Computed values

compound  case  theory  remark  surface-normal component of the infrared intensity per cell [km/mol]
α-cristobalite SiO2(101) surface with 4.9 single silanol groups per nm²  band of the rock of CH3 bonded to Si (the highest in wavenumber of 3 such; 3 modes per cell) at the reacting site before the step O-SiMe3* + Sn(NMe2)4 → O-Sn(NMe2)3* + SiMe3(NMe2) (earlier: SiMe3(NMe2) binds at O-H and loses NMe2 as HNMe2), 1.6 nm² cell  r2SCAN+rVV10  not checked against measurements  22